DFT results

formula & symmetry & case & theory & remark & result \\
\hline
wurtzite aluminum nitride & P6_3mc & Fe on the Al site, net charge: +1, number of unpaired electrons: 4 & r²SCAN + T-matrix & not checked against measurements; the defect's scattering is probably a little low; a charged defect's resonance can depend on the cell's size; leaves out scattering by the defect's spin or reorientation; sensitive to a small gap between the defect's levels & frequency of the lowest phonon-scattering resonance, sharp or broad, determined from scattering phase shifts 6.3 THz \\
V_O near the interface of an amorphous Al2O3 layer on bixbyite In2O3(001) & - & a-Al2O3 side, 3.0 Å from interface 1, site with 3 Al nearest neighbors & DFT-HSE06 & one site in one model; not converged with the cell's size; a lower structure may be missing; this method missed its lab check & U_eff (q = +1) -2.55 eV \\
bare ZrN(100) & - & ordered monolayer of the thiol C4H10S (R-SH → RS* + ½ H2, R = butyl), 4.77 molecules per nm², 1 per cell & optB88-vdW on rev-vdW-DF2 geometries & this kind of calculation missed its lab check; such changes were mostly too negative; noisy by about 0.05 eV & work function shift relative to the uncoated surface 0.94 eV \\
elementary step CH3CH2I* → C2H5* + I* on the Ru(0001) surface precovered by 1.9 chd nm⁻² & - & 1.59 nm² cell, chd: 1,3-cyclohexadiene & rev-vdW-DF2 & not checked against measurements & reaction energy at infinite separation of the adsorbed species -1.50 eV \\
amorphous indium gallium zinc oxide with an atomic ratio of In:Ga:Zn = 1:2:1 & - & Zn atom (bonded to 4 O; 3.61 Å from the defect) at interstitial H (charge -1; as a hydroxyl; nearest metals Ga at 2.4 Å, Zn at 2.6 Å, In at 3.0 Å, Ga at 3.1 Å and Ga at 3.5 Å) & HSE06 on r²SCAN geometries & such values missed their lab check; a learned potential made the glass; it may ionize in a larger cell; metals trap two of the electrons, and in HSE06 such forms are almost never as stable as charge +1 & ⁶⁷Zn quadrupole coupling constant (C_Q) 15.9 MHz \\
NbH3F2 + SiH4 → NbH4F + SiH3F (gas-phase ligand exchange) & - & - & ωB97M-V//ωB97X-D3(BJ) & - & Eckart transmission coefficient for the highest-energy transition state at 100 °C 1; Eckart transmission coefficient for the highest-energy transition state at 200 °C 1; Eckart transmission coefficient for the highest-energy transition state at 300 °C 1; Eckart transmission coefficient for the highest-energy transition state at 400 °C 1 \\
tetragonal STO & I4/mcm & W on the Ti site, charge +1, spin 1/2, about C1 symmetry, nucleus: Ti with 6 O at 1.88 to 2.03 Å, 3.95 Å from the atom with the most spin & DFT-HSE06 & some of the distortion may be the host's own & local spin population from Voronoi analysis 0.061 electrons; l = 1 component of the spin population in the atom's PAW sphere 0.001 electrons; d contribution to the site's PAW-sphere spin magnetisation 0.060 electrons \\
m-hafnia & - & defect pair of C on the O site and La on the Hf site, q = 0, 4-coordinate O site, point group C1 & PBEsol at r²SCAN's lattice & - & C–O bond length at the defect 1.407 Å \\
amorphous In-Ga-O with In:Ga = 2:1 & - & Ga atom (bonded to 5 O at 1.84 to 2.09 Å), defect-free quenched configuration #5 & r²SCAN with semicore states & such values missed their lab check; a learned potential made the glass & C_Q(⁷¹Ga) -25.7 MHz \\
hydroxylated α-cristobalite SiO2(101) (single silanols, 4.9 OH/nm²) & - & band of the bend of CH bonded to two C (mixed with the rock of CH3 bonded to O; the 2nd highest in wavenumber of 8 such; 2 modes per cell) at the reacting site after the step O-H* + SiPh(OMe)3 → O-SiPh(OMe)2* + MeOH, 1.6 nm² supercell & r²SCAN+rVV10 & not checked against measurements; the product may have lower forms & I_IR per cell (E ⊥ surface) 1.4 km/mol \\
amorphous Ga-Zn-O with Ga:Zn = 5:1 & - & H atom (no metal; nearest O at 2.62 and 2.70 Å; H at 0.746 Å) at an O vacancy with two H 2.3 and 2.4 Å away (charge +1; as H2; the missing O was bonded to 3 Ga; the metals nearest to the vacant site are Ga at 1.7 Å, Ga at 2.6 Å, Ga at 2.8 Å, Ga at 2.9 Å and Ga at 3.4 Å) & HSE06 on r²SCAN geometries & a learned potential made the glass; this form is never the stable one in HSE06 & s-projected atomic spin population (PAW sphere) 0.003 electrons \\
hydroxylated α-Al2O3(0001) (15.3 bridging OH/nm²) & - & band of the symmetric Si-O stretch of O bonded to C and Si (the lower in wavenumber of 2 such; one mode per cell) at the reacting site after the step O-H* + SiPh(OMe)3 → O-SiPh(OMe)2* + MeOH, 1.4 nm² supercell & r²SCAN+rVV10 & such values missed their lab check in r2SCAN+rVV10; the product may have lower forms & harmonic normal-mode frequency 680 cm-1 \\
pristine Cu(111) & - & surface Cu atom (bonded to 9 Cu, and to N of the adsorbate; 0.2 Å above the adsorbate-free surface's top heavy atom) beside intact adsorbed HNEtMe, areal coverage of 1.14 per square nanometer & PBEsol ΔSCF on r²SCAN+rVV10 geometries & its lab check passed, but had no case like this & Cu 2p3/2 core-level binding energy relative to E_F (calibrated against one experimental peak) 932.49 eV; XPS chemical shift of Cu 2p3/2 from the substrate component -0.32 eV \\
amorphous In-Ga oxide (In:Ga = 1:1) & - & O atom (bonded to 2 In and 1 Ga; 2.66 Å from the defect) at an O vacancy (charge 0; the missing O was bonded to 1 In and 2 Ga; nearest metals Ga at 1.5 Å, Ga at 1.7 Å, In at 2.3 Å, In at 3.5 Å and In at 3.6 Å) & LAK on r²SCAN geometries & such values missed their lab check; a learned potential made the glass & ¹⁷O quadrupolar coupling constant C_Q 5.52 MHz \\
non-crystalline MgAl2O4 & - & reaction Al-O + HF → Al-F + H-O of one molecule with one Al-O bond, at one 1.75 Å bond selected for low product energy, attacked Al coordinated by 4 O, leaving O by 2 Al and 1 Mg, its other bonds at 96° and 132° to the breaking bond & r²SCAN+rVV10 & a learned potential made the glass; the molecule falls apart with no barrier; the attacked bond doesn't fully break & calculated Γ-point band gap of the product supercell 4.36 eV \\
Si0.5Ge0.5(100)-(2×1), with one H on each dimer atom & - & etch step (*Ge)(*Si)Ge(OH)2 + H2O(g) → (*Ge)Ge(OH)3 + *SiH (H2O breaking the Ge-Si back bond; once the site has reacted with 1 H2O), at the Ge that starts bonded to O at 1.79, O at 1.80, Si at 2.40 and Ge at 2.44 Å, whose 2.40 Å bond breaks, 1.22 nm² cell & RPBE//r²SCAN+rVV10 & not checked against measurements; one random arrangement of the alloy & E_ads of the reactant (negative if bound) -0.19 eV; product energy minus the sum of the isolated reactant energies 0.44 eV \\
Hf-substituted Zn0.67Mg0.33O in the zinc blende structure, 4.17% of cation sites, charge-balanced by empty cation sites (4.17% of cation sites) & - & cell and ions relaxed to zero stress, single Zn28Mg16Hf2O48 SQS cell & HSE06 on r²SCAN+rVV10 geometries & not checked against measurements & total energy relative to the wurtzite structure 41.0 meV per formula unit \\
O-site vacancy in amorphous quaternary Ga–Sn–Zn–O, Ga:Sn:Zn = 1:2:4 & - & site average & DFT-r2SCAN & a learned potential made the glass; not checked against measurements; the RPA puts such levels lower in energy; some of its traps are shallow in r2SCAN, and may ionise in a larger cell & transition level ε(2+/0) measured down from the CBM -0.23 eV; E_CBM − ε(+2/0), with any energy-lowering hop made in each charge state -0.24 eV; ε(+2/0) below the CBM, with both charge states at the same site -0.02 eV \\
m-ZrO2(-111) fluorinated to 18.0 F atoms/nm² & - & recoil ejection of F from the surface, 1.33 nm² slab at 0 K, F launched at 8.146 eV along the outward normal from 0.86 Å below the top atom, 2 bonds to substrate Zr, single run & r²SCAN molecular dynamics & - & ΔE_pot at 6.07 fs 1.23 eV; ΔE_pot at 12.95 fs 3.09 eV; ΔE_pot at 19.68 fs 4.32 eV; ΔE_pot at 29.31 fs 5.34 eV; ΔE_pot at 40.81 fs 5.81 eV; ΔE_pot at 53.88 fs 6.06 eV \\
reaction [Pd(C2H4NO2)(H2O)2]⁺ + C2H4NO2⁻ ⇌ [Pd(C2H4NO2)2] + 2 H2O in aqueous solution & - & ligand, in any protonation state: glycinate & ωB97M-V/SMD//B3LYP-D4 with no outer waters & this method missed its lab check; the method's mean absolute error on like measurements is 9.3 log units; a structure keeps a stray imaginary mode & log10 of the complex formation constant at 25 °C 20.6; standard reaction Gibbs energy at 25 °C -117.7 kJ mol⁻¹ \\
bixbyite In2O3 & Ia-3 & Bi on In's site, charge +1, spin 1/2, on the In site with 6 O at a mean 2.19 Å, about C2 symmetry, nucleus: In with 6 O at 2.15 to 2.20 Å, 3.89 Å from the atom with the most spin, mean of 2 alike & r²SCAN on HSE06 geometries & the isotropic part lacks core polarization & indium-115 isotropic HFC constant 25.6 MHz; axial hyperfine parameter b for indium-115 (with A∥ = a + 2b) 1.18 MHz \\
ordered Hf0.5Zr0.5O2 & Pc & W on the Hf site, polar orthorhombic phase, Hf and Zr in alternate (001) planes, charge -1, spin 3/2, about C1 symmetry, nucleus: Zr with 7 O at 2.05 to 2.29 Å, 3.42 Å from the atom with the most spin & PBEsol on HSE06 geometries & hardly checked against measurements for such a metal; the isotropic part is numerically unsure by about 3 MHz; the isotropic part lacks core polarization & ⁹¹Zr Fermi contact term A_iso -4.75 MHz \\
Zn_i near the a-Al2O3/a-InGaZn4O7 interface & - & 1.9 Å into the amorphous InGaZn4O7 from interface 1, bonded to 4 O at charge +2, Fermi level at the VBM of amorphous InGaZn4O7, against hcp Zn & HISS & one site in one model; includes a wider rearrangement of the stack; the defect moves or rebonds away from this site; a hybrid's energy for a metal is a doubtful reference; not checked against measurements & E_form(q = +2) -5.65 eV \\
an O vacancy near the interface of orthorhombic HfO2(100) on amorphous SiO2 & - & 0.3 Å into the orthorhombic HfO2 from interface 1, at a site bonded to 2 Hf + 1 Si & DFT-HSE06 & one site in one model; a metastable level; includes a wider rearrangement of the stack; this method missed its lab check; includes rebonding & unrelaxed +1 → +2 transition level above the valence band of orthorhombic HfO2 1.19 eV; relaxation energy after the vertical transition from charge +1 to +2 3.49 eV; ΔQ between the relaxed geometries of charge states +2 and +1 8.6 amu^½ Å \\
Al(CH3)ClI(ads) → Al(CH3)Cl(ads) + I(ads) on Al-terminated D023-ZrAl3(110) & - & - & r²SCAN+rVV10//rev-vdW-DF2 & this method puts whole depositions too far uphill & reaction energy at infinite separation of the adsorbed species -0.19 eV \\
zinc-blende ZnSe & F-43m & Pb on the Zn site, spin magnetic moments of 0 and 1 μB in charge states +2 and +1, respectively & DFT-r2SCAN & such values missed their lab check & spectral width of the emission at T = 0 K (e⁻ capture, initial q = +2) 0.21 eV \\
α-gallium(III) nitride & - & defect pair of Ca on the Ga site and Sn on the Ga site, charge +1, spin 1/2, about C1 symmetry, nucleus: Ga with 4 N at 1.93 to 1.95 Å, 4.65 Å from the atom with the most spin & DD-PBE0 on HSE06 geometries & the isotropic part lacks core polarization & Fermi contact term for ⁶⁹Ga -10.9 MHz; dipolar hyperfine coupling T(⁶⁹Ga) (A∥ = A_iso + 2T) 3.44 MHz \\
CH2 adsorbed on Rh(111) with a precoverage of 3.0 PF3 nm⁻² & - & 1.01 nm² surface supercell & RPBE//rev-vdW-DF2 & the same calculation in rev-vdW-DF2 missed its lab check on clean surfaces & formation energy ΔE_f with respect to gaseous CH4 and H2 1.28 eV; ΔE_ads relative to the clean surface (positive = weaker adsorption) 0.09 eV \\
amorphous InGaZnO4 with 6.9 × 10¹⁴ OH groups/cm² & - & reaction OH* + EtSH → SEt* + H2O (surface group's replacement), 1.16 nm² surface cell & r²SCAN+rVV10 & one patch of a glass that a learned potential made; charges from the smooth valence density & q_Bader(reacting O) at the TS -1.28 e; q_Bader(reacting S) at the TS -0.48 e; q_Bader(reacting H) at the TS 0.47 e \\
H substituting for one Co atom at a depth of 3.0 Å in Co/Si-terminated CoSi(100) & - & H against the vacancy wall, formation of the vacancy counted & rev-vdW-DF2 & - & perpendicular height of hydrogen measured from the outermost atoms of the clean surface -1.93 Å; H off-centering distance 1.38 Å; shortest H–Co distance 1.59 Å; Bader charge of the hydrogen atom -0.17 e; largest atomic displacement in the host lattice 0.19 Å \\
Bi-doped ZnO (P63mc, 6.25% of Zn sites substituted, 2.6×10²¹ cm⁻³) & - & neutral dopants in a periodic supercell, undoped r2SCAN lattice parameters, without SOC & DFT-r2SCAN & not checked against measurements & doping-induced valence band edge shift (aligned at the host cores) 0.051 eV; valence-band-edge spectral weight after doping 76 %; fraction of the valence band edge state on bismuth 0.0 %; ΔE_CBM (doped minus undoped, host cores aligned) 0.650 eV; unfolded spectral weight of the conduction band minimum 59 %; proportion of the CBM wavefunction residing on Bi 10 % \\
B/Ta co-substituted rutile TiO2 (1 B and 1 Ta per 16 f.u., each replacing one Ti) & - & lowest-energy ordering found, stress-free lattice, symmetry P1, ideal rutile axes chosen so that a ≤ b, single domain, mechanically clamped response at 0 K & r²SCAN+rVV10 with PBEsol's Born charges and ε∞ & this method missed its lab check; the rutile cell can't hold a distortion that may lower it; the cell is polar, so this may be a frozen ferroelectric's response; undoped rutile TiO2 comes out much too soft & isotropic average of the static dielectric tensor 146; static dielectric constant along a 132; static dielectric constant along b 134; ε_c(0) 174 \\